With ωB97M-V//ωB97X-D3(BJ) (ωB97X-V for some structures), we obtain for the gas-phase ligand-exchange reaction WBr5 + Al(CH3)3 → W(CH3)Br4 + Al(CH3)2Br (remark: not checked against measurements; part of the path wasn't followed, so the barrier may be higher; strong spin-orbit coupling is left out) a transition-state enthalpy at 298 K (relative to the separated reactants, doublet path) of -34.7 kJ/mol.
Calculations on an O vacancy (charge 0; 0.1 Å into the amorphous SiO2 from the SiO2/Hf0.5Zr0.5O2 interface nearest the channel's lower face; nearest its centre are Hf at 1.9 Å, Zr at 2.0 Å and O at 2.3 Å) in a stack of Hf<sub>0.5</sub>Zr<sub>0.5</sub>O<sub>2</sub>/SiO<sub>2</sub>/Si(001) with PBEsol on HSE06 geometries (remark: atoms' shifts narrowly missed their lab check; one small model of the interface) yield a change in initial-state Si 2p binding energy caused by the defect at one atom 3.7 Å from its centre of 0.05 eV, a change in initial-state Hf 4f binding energy caused by the defect at one atom 3.8 Å from its centre of 0.03 eV and a change in initial-state O 1s binding energy caused by the defect at one atom 3.8 Å from its centre of -0.21 eV.
With RPBE//r2SCAN+rVV10, we obtain for the etch step (*N)GeF3 + HF(g) → *NH + GeF4(g) (HF breaking the last Ge-N back bond; once the site has reacted with 2 HF; Ge in place of the reacting Si atom; the site also has a dative bond to *NH; the site also has a dative bond to *NH2) on β-Si<sub>3</sub>N<sub>4</sub>(0001) with NH<sub>2</sub> and NH coverages of 6.0 and 6.0 nm⁻² (lateral cell size: 1.50 nm²) (remark: not checked against measurements; other bonds change too; the reference surface relaxed to a lower form) a reaction energy from separated reactants to separated products of -0.29 eV.
With r2SCAN, we obtain for a Be–F defect pair (BeGa–FN) in gallium nitride (charge -1, C1 but nearly Cs symmetry, local vibrational mode: the 3rd highest of 4, in a phonon gap) (remark: its lab check passed, but had no case like this) a harmonic wavenumber shift Δν for ¹⁵N-for-¹⁴N substitution at one nitrogen atom 1.83 Å from the defect's beryllium of -4.3 1/cm.
Calculations on the aqueous cleavage of the Si-O bond of Si(OSiH3)F2-OSiH3 (a cluster model of SiO2) by acid hydrolysis with H3O⁺ (1 further explicit water, etchant at 1 mol/L, associative path) with r2SCAN-D4/SMD//B3LYP-D4 (remark: this method missed its lab check; in ωB97M-V/SMD it lies below a neighboring minimum, so is no barrier from that side; with so few waters the separated reactants lie too high, so the etchant seems too reactive) yield a ΔG of TS1 for Si-O bond formation at 25 °C with respect to the separate reactants of 89.9 kJ mol⁻¹.
With HSE06 on r2SCAN geometries, we obtain for a Zn atom (bonded to 4 O at 1.97 to 2.08 Å) in amorphous indium zinc oxide with an atomic In:Zn ratio of 5:1 (undefected host, quenched structure no. 4) (remark: such values missed their lab check; a learned potential made the glass) a C_Q(⁶⁷Zn) of -18.7 MHz.
With PBEsol on HSE06 geometries, we obtain for a Zn–Co defect pair (Zn<sub>Si</sub>–Co<sub>i</sub>) in silicon (charge -1, spin 1, about C3v symmetry, nucleus: Si with 4 Si at 2.35 to 2.36 Å, 4.53 Å from the atom with the most spin, mean of 3 alike) (remark: the isotropic part lacks core polarization) an isotropic HFCC of ²⁹Si of -3.83 MHz and a silicon-29 dipolar hyperfine coupling constant (A∥ − A<sub>iso</sub>)/2 of -0.46 MHz.
Calculations on an N atom (in C7H13N2Ti; bonded to 2 H and Ti; accepting an H bond from N, donating an H bond to N) of the adsorbed product of the step N-Ti(C5H5)(NMe2)2* + NH3 → N-Ti(C5H5)(NH2)(NMe2)* + HNMe2 (earlier: TiCp(NMe2)3 binds at N-H and loses NMe2 as HNMe2) on TiN(111), with a full layer of NH in the places of the next N (coverage 1.08 per nm²) with r2SCAN ΔSCF on r2SCAN+rVV10 geometries (remark: not checked against measurements; an idealized termination; the product may have lower forms) yield a nitrogen 1s chemical shift (initial-state part, relative to nitrogen bonded to 3 H in NH<sub>3</sub> vapour, after adding the work function of the surface without adsorbates) of -0.88 eV.
With ωB97M-V with measured sublimation enthalpies, we obtain for the reaction Ir(MeCp)(cod)(g) + 9/2 CH3CH(CH3)OH(g) → Ir(s) + 9/2 CH3C(CH2)OH(g) + 7 C2H4(g) (cod: 1,5-cyclooctadiene) (remark: this method missed its lab check) a change in enthalpy on reaction, ΔH, at 298 K of 6.90 eV.
With RPBE//rev-vdW-DF2, we obtain for the reaction Ru(cod)(CO)3* → Ru(cod)(CO)2* + CO* on Ru(0001) precovered with 10.1 H per nm² (1.59 nm² cell, cod: 1,5-cyclooctadiene) (remark: the search may have missed a lower arrangement of the layer; the top lies below the separated reactants or products) an apparent activation energy relative to the gas-phase reactant of -0.65 eV.
Calculations on solute Ag atoms in divanadium nitride (P-31m) (chemical potentials bounded by the elemental phases or spontaneous vacancy formation, competing compounds not considered) with PBEsol on r2SCAN geometries (remark: the same calculation in r2SCAN missed its lab check) yield an equilibrium activation energy for diffusion by the V vacancy mechanism, relative to its most stable site (V-rich limit) of 5.30 eV and an activation energy for V-vacancy-mediated diffusion at equilibrium under N-rich conditions, referenced to the most stable site of 3.61 eV.
Calculations on an Al–N defect pair (AlHf–NO) in hafnia (Pca2<sub>1</sub>) (charge -1, spin 1/2, on the O site with 3 Hf at a mean 2.10 Å, about C1 symmetry, nucleus: O with 3 Hf at 2.02 to 2.16 Å, 2.69 Å from the atom with the most spin) with HSE06 (remark: the electron may be partly the host's own) yield a ¹⁷O A-tensor eigenvalue of smallest magnitude of -7.72 MHz, a ¹⁷O A-tensor eigenvalue of intermediate magnitude of -7.81 MHz, a largest-magnitude principal value of the ¹⁷O hyperfine tensor of -28.6 MHz and an A<sub>iso</sub>^core(¹⁷O) of 5.58 MHz.